DFT results

PET-OMAD-S (machine-learned potential) gives Ta4Cr (space group R-3m) a frequency of the lowest Γ-point optical mode (negative values denote imaginary frequencies) of 112.3 cm^-1.

MACE-MPA-0 (machine-learned potential) predicts that MgSc2SnO6 (space group R3) has a frequency of the lowest Γ-point optical mode (negative values denote imaginary frequencies) of 179.7 cm^-1.